Formula & Space group & Theory & Remark & Magnetization M [μ_B/atom] \\
\hline
Y6MoO12 & R-3 & HSE & - & 0.00 \\
rhombohedral BiSc₁₆Ge₁₅O₅₆ & R-3m & r²SCAN & the magnetic order is undecided & 0.01 \\
cubic RuCuGa₂ & Fm-3m & r²SCAN & - & 0.00 \\
Ag8Cd4MnSn3Se12S4 & Cm & r2SCANh & - & 0.09 \\
orthorhombic Sr₁₅InGe₁₆O₄₈ & Fmm2 & r2SCANh & - & 0.00 \\
tetragonal ThUCu₄Si₄ & P4/mmm & r²SCAN & the magnetic order is undecided & 0.00 \\
lead-tin yellow type I (Pb₂SnO₄) & P4₂/mbc & r2SCAN+rVV10 & - & 0.00 \\
Ba17CdCr12S36 & P1 & r²SCAN & - & 0.00 \\
orthorhombic Fe₅Co & Cmmm & r²SCAN & - & 2.50 \\
Y15ScAu16 & Fm-3m & GGA-PBEsol & - & 0.00 \\
Sc4Pt3Ga & Im-3m & r²SCAN & - & 0.00 \\